Crystal & Space group & Case & Method & Remark & Result \\
\hline
amorphous Ta2O5 & - & one Ar atom, at one cell's lowest site, centred 2.35 Å from the nearest atom of the undisturbed glass, closest contact Ar to O 2.63 Å & r2SCAN on r2SCAN+rVV10 geometries & not checked against measurements; a learned potential made the glass & solution energy (from the free gas, negative if bound) 0.97 eV \\
tantalum nitride TaN & P-62m, no. 189 & chlorine interstitial (Cl_i), most stable configuration, Cl chemical potential from HCl (reactant) and H2 (product) & RPBE on rescaled r2SCAN geometries & not checked against measurements; the small cell strains the interstitial, raising its energy & solution energy (without zero-point energy) 7.72 eV; solution energy (with zero-point energy from r2SCAN) 7.75 eV \\
porous organosilicate glass (SiCOH) with two methyl groups to three Si (modelled as Si27C18O45H54) & - & one H2 molecule, at one cell's lowest site, centred 2.8 Å from the nearest atom of the undisturbed glass, closest contact H to H 2.78 Å & r2SCAN on r2SCAN+rVV10 geometries & not checked against measurements; the glass is a bond-switching model & solution energy (from the free gas, negative if bound) -0.02 eV \\
Cu interstitial in a-MgAl2O4 & - & charge state 0, ground-state site in each structural model, averaged over models & DD-PBE0 on r2SCAN geometries & not checked against measurements; a learned potential made the glass & solution energy (against a free Cu atom) -0.15 eV \\
molybdenum silicide MoSi2 & I4/mmm, no. 139 & sodium dopant on a molybdenum site (Na_Mo) & RPBE on r2SCAN geometries & not checked against measurements; may not be converged with the cell's size & solution energy (against bulk Na and bulk Mo) 4.74 eV \\
interstitial Cu in organosilicate glass (SiCOH) with a CH3/Si ratio of 2/3 & - & charge state 0, ground-state site in each structural model, averaged over models & DD-PBE0 on r2SCAN geometries & not checked against measurements; the glass is a bond-switching model & solution energy (against a free Cu atom) 0.35 eV \\
amorphous InGaZnO4 & - & one H2O molecule, at one cell's lowest site, centred 2.07 Å from the nearest atom of the undisturbed glass, closest contact H to O 1.62 Å & PBE0-D3(BJ) on r2SCAN+rVV10 geometries & not checked against measurements; a learned potential made the glass; for the intact gas, which may also react with the glass & solution energy (from the free gas, negative if bound) -0.82 eV \\
NiAl & Pm-3m & Ag on Ni's site, rich limits set by the pure elements or spontaneous vacancies, ignoring other compounds & PBEsol on r2SCAN geometries & not checked against measurements & solution energy (Ni-rich, Ag from bulk Ag) 1.63 eV; solution energy (Al-rich, Ag from bulk Ag) 0.51 eV \\
tantalum nitride Ta2N & P-31m, no. 162 & oxygen interstitial (O_i), minimum-energy configuration, O uptake from O2 gas & PBEsol on rescaled r2SCAN geometries & not checked against measurements & solution energy (without zero-point energy) -1.80 eV; solution energy (with zero-point energy from r2SCAN) -1.77 eV \\
amorphous Sc2O3 & - & one H2O molecule, at one cell's lowest site, centred 1.94 Å from the nearest atom of the undisturbed glass, closest contact H to O 1.26 Å & r2SCAN+rVV10 & not checked against measurements; a learned potential made the glass; bonds of the glass change; for the intact gas, which may also react with the glass & solution energy (from the free gas, negative if bound) 0.47 eV; zero-point correction to the solution energy 0.08 eV \\
molybdenum silicide Mo3Si & Pm-3n, no. 223 & O bound to the Mo vacancy, O coordinated by 1 Si and 2 Mo, vacancy formation energy included, O referenced to O2 gas and removed Mo to elemental Mo & PBEsol on rescaled r2SCAN geometries & not checked against measurements & solution energy (without zero-point energy) 0.77 eV; solution energy (with zero-point energy from r2SCAN) 0.80 eV \\
an extra Mo atom in organosilicate glass (SiCOH) with one methyl group to each Si & - & charge +1, Fermi level at mid-gap, mean over cells' lowest sites & PBEsol on r2SCAN geometries & not checked against measurements; the glass is a bond-switching model & solution energy (against bulk Mo) 5.51 eV; solution energy (against a free Mo atom) -1.61 eV \\
Ru interstitial in a-ZrO2 & - & charge state 0, ground-state site in each structural model, averaged over models & r2SCAN+rVV10 on r2SCAN geometries & not checked against measurements; a learned potential made the glass & solution energy (against bulk Ru) 2.82 eV; solution energy (against a free Ru atom) -3.85 eV \\
Zr & P63/mmc & Ru on Zr's site & r2SCAN meta-GGA & not checked against measurements & solution energy (against bulk Ru) 0.17 eV \\
titanium nitride Ti2N & P42/mnm, no. 136 & C bound to the Ti vacancy, C coordinated by 6 Ti and 1 N, vacancy formation energy included, C referenced to diamond and removed Ti to elemental Ti & r2SCAN meta-GGA & not checked against measurements & solution energy (without zero-point energy) 3.10 eV \\
Si2N2O (amorphous) & - & one He atom, at the minimum-energy site of one simulation cell, centre 2.76 Å from the closest atom of the guest-free glass, closest contact He···N = 2.78 Å & PBE0-D3(BJ) on r2SCAN+rVV10 geometries & not checked against measurements; a learned potential made the glass & solution energy (from the free gas, negative if bound) 0.00 eV \\
Rh interstitial in a-HfSiO4 & - & net charge +3, Fermi energy at midgap, cell average over ground-state sites & r2SCAN+rVV10 on r2SCAN geometries & not checked against measurements; a learned potential made the glass & solution energy (against bulk Rh) 4.40 eV; solution energy (against a free Rh atom) -1.39 eV \\
Al2SiO5 (amorphous) & - & one H2 molecule, at the minimum-energy site of one simulation cell, centre 2.56 Å from the closest atom of the guest-free glass, closest contact H···O = 2.24 Å & r2SCAN+rVV10 & not checked against measurements; a learned potential made the glass & solution energy (from the free gas, negative if bound) -0.07 eV; zero-point correction to the solution energy 0.10 eV \\
extra Ca atom in organosilicate glass (SiCOH) with one methyl group to each Si & - & net charge +2, Fermi energy at midgap, cell average over ground-state sites & DD-PBE0 on r2SCAN geometries & not checked against measurements; the glass is a bond-switching model & solution energy (against a free Ca atom) -3.40 eV \\
isolated Al atom dissolved in a-SiO2 (OH:Si = 1:6) & - & net charge +3, Fermi energy at midgap, cell average over ground-state sites & DD-PBE0 on r2SCAN geometries & not checked against measurements; the glass is a bond-switching model; the glass settled further in some cells & solution energy (against a free Al atom) -2.20 eV \\
SiO2 (amorphous) & - & one HF molecule, at the minimum-energy site of one simulation cell, centre 2.58 Å from the closest atom of the guest-free glass, closest contact H···O = 1.67 Å & r2SCAN on r2SCAN+rVV10 geometries & not checked against measurements; a learned potential made the glass & solution energy (from the free gas, negative if bound) -0.36 eV \\
Nb & Im-3m & interstitial Si & optB86b-vdW on r2SCAN geometries & not checked against measurements & solution energy (against bulk Si) 1.71 eV \\
amorphous SiOCN with 11 at.% H (Si40O40N18C10H14 model) & - & one Xe atom, at the minimum-energy site of one simulation cell, centre 2.95 Å from the closest atom of the guest-free glass, closest contact Xe···H = 2.97 Å & PBE0-D3(BJ) on r2SCAN+rVV10 geometries & not checked against measurements; the glass is a bond-switching model & solution energy (from the free gas, negative if bound) -0.46 eV \\
CoSi2 & Fm-3m & interstitial Al & r2SCAN meta-GGA & not checked against measurements & solution energy (against bulk Al) 0.95 eV \\
titanium silicide TiSi2 & Fddd, no. 70 & Br bound to the Ti vacancy, 4 Ti and 10 Si neighbouring Br, after migration of one Si from its own sublattice to that of Ti, energy to create the vacancy included, Br supplied by HBr liberating H2, Ti removed to a pure Ti reservoir & PBEsol on rescaled r2SCAN geometries & not checked against measurements & solution energy (without zero-point energy) 5.61 eV; solution energy (with zero-point energy from r2SCAN) 5.62 eV \\
Mg interstitial in a-TaN & - & optimized from starting points in the largest free-volume pockets, avg. over sites & RPBE on r2SCAN geometries & not checked against measurements; a learned potential made the glass; the glass settled further at some sites & solution energy (against bulk Mg) 0.47 eV \\
interstitial Co impurity in hydrogenated silicon nitride dielectric (amorphous SiN:H, [H] = 20 at.%) & - & net charge +3, Fermi energy at midgap, cell average over ground-state sites & r2SCAN meta-GGA & not checked against measurements; the glass is a bond-switching model; charge or spin leaves the guest in some cells; an electronic state is unsure & solution energy (against bulk Co) 5.88 eV; solution energy (against a free Co atom) 1.25 eV \\
rhodium silicide RhSi & Pnma, no. 62 & B bound to the Si vacancy, B coordination: 6 Rh + 2 Si, vacancy E_f included, B ref.: B2H6 with H2 evolved, Si ref.: pure element & r2SCAN+rVV10 on rescaled r2SCAN geometries & not checked against measurements & solution energy (without zero-point energy) 2.07 eV; solution energy (with zero-point energy from r2SCAN) 1.68 eV \\
HfN & Fm-3m & Co on N's site & optB86b-vdW on r2SCAN geometries & not checked against measurements & solution energy (against bulk Co and N2) 5.16 eV \\
single Al impurity atom in a bond-switched amorphous SiO2 network at ordinary density & - & net charge +1, Fermi energy at midgap, cell average over ground-state sites & DD-PBE0 on r2SCAN geometries & not checked against measurements; the glass is a bond-switching model & solution energy (against a free Al atom) -2.85 eV \\
CuAl2 intermetallic & I4/mcm, no. 140 & hafnium dopant on a copper site (Hf_Cu) & RPBE on r2SCAN geometries & not checked against measurements & solution energy (against bulk Hf and bulk Cu) 1.65 eV \\
nickel silicide NiSi & Pnma, no. 62 & platinum dopant on a nickel site (Pt_Ni), Δμ_i ≤ 0 and vacancy E_f ≥ 0 as the only bounds on the rich limits, no limits from other compounds & PBEsol on r2SCAN geometries & not checked against measurements & solution energy (Ni-rich, Pt from bulk Pt) -0.14 eV; solution energy (Si-rich, Pt from bulk Pt) -1.32 eV \\